interstitial O near the interface of amorphous HfO2 on monolayer WSe2, 0.2 Å into the monolayer WSe2 from interface 1, bonded to 1 Hf + 1 Se at charge 0, bonded to 3 Hf at charge -2; HSE06+D3(BJ) (remark: one site in one model; a metastable level; this method missed its lab check; includes rebonding); vertical level above valence band of monolayer WSe2 (charge -1 to 0) 0.24 eV; relaxation energy after the vertical transition (charge -1 to 0) 0.91 eV; mass-weighted displacement ΔQ between the charge states (0/-1) 7.4 amu^½ Å
α-Al2O3 in R-3c, Zn on Al's site next to interstitial Cu, charge +1, spin 1/2, about C1 symmetry, nucleus: Zn with 6 O at 1.93 to 2.13 Å and 1 Cu at 2.18 Å, part of the defect, 2.18 Å from the atom with the most spin; DFT-HSE06 (remark: the isotropic part lacks core polarization); isotropic ⁶⁷Zn hyperfine coupling a -6.45 MHz; axial ⁶⁷Zn hyperfine coupling b (A∥ = a + 2b) 0.06 MHz
hydroxylated monoclinic HfO2(-111) surface (2.3 terminal OH/nm², 2.3 bridging OH/nm²), S atom (bonded to O and Hf of the surface) of adsorbed atomic S, adsorption density 0.76 nm⁻²; r2SCAN ΔSCF on r2SCAN+rVV10 geometries (remark: not checked against measurements; a bond of the surface opens); core-level S 2p3/2 binding-energy shift (relative to S bonded to 2 H in gaseous H2S) -2.70 eV; initial-state part of the S 2p3/2 shift (relative to S bonded to 2 H in gaseous H2S) -0.04 eV; final-state (screening) part of the S 2p3/2 shift (relative to S bonded to 2 H in gaseous H2S) -2.66 eV
a single Mo adatom at an A step (with a square microfacet) of Re(0001); transition-state theory on r2SCAN+rVV10 (remark: this method missed its lab check on barriers); rate per path of descending the step by a hop (25 °C) 3.3e-07 s⁻¹; rate per path of descending the step by a hop (100 °C) 0.0022 s⁻¹; rate per path of descending the step by a hop (250 °C) 51 s⁻¹; rate per path of descending the step by a hop (400 °C) 13000 s⁻¹
gas-phase dissociative electron attachment e⁻ + Co(acac)(C4H6) → Co(C4H6)⁻ + acac, acac: acetylacetonato, ligand: butadiene; r2SCAN-D4//ωB97X-D3(BJ) (remark: not checked against measurements; a ground state's spin is unsure); thermochemical threshold energy at 0 K 4.03 eV
Ru(OH)Cl3 + H2O → Ru(OH)2Cl2 + HCl (gas-phase protonolysis); transition-state theory with Eckart tunneling on r2SCAN-D4//ωB97X-D3(BJ) (remark: the same calculation in ωB97M-V missed its lab check on rates); log10 of the rate constant in cm³ molecule⁻¹ s⁻¹ (100 °C, high-pressure limit) -13.4; log10 of the rate constant in cm³ molecule⁻¹ s⁻¹ (200 °C, high-pressure limit) -13.4; log10 of the rate constant in cm³ molecule⁻¹ s⁻¹ (300 °C, high-pressure limit) -13.4; log10 of the rate constant in cm³ molecule⁻¹ s⁻¹ (400 °C, high-pressure limit) -13.4
additional O atom in a-Ni50Zr50, single cell, lowest-energy site, Zr neighbors at 2.09, 2.13, 2.13 and 2.14 Å; DFT-r2SCAN (remark: a learned potential made the glass); vibrational frequency of O in the fixed host (lowest of three modes) 367 cm⁻¹; vibrational frequency of O in the fixed host (middle of three modes) 408 cm⁻¹; vibrational frequency of O in the fixed host (highest of three modes) 459 cm⁻¹
ordered Hf0.5Zr0.5O2 in Pc, No. 7, gold at the hafnium position, polar orthorhombic phase, Hf and Zr in alternate (001) planes, charge -2, spin 1/2, about C1 symmetry, nucleus: Zr with 7 O at 2.05 to 2.23 Å, 3.44 Å from the atom with the most spin; PBEsol on HSE06 geometries (remark: hardly checked against measurements for such a metal; the isotropic part is numerically unsure by about 3 MHz; the isotropic part lacks core polarization); isotropic ⁹¹Zr hyperfine coupling a 2.98 MHz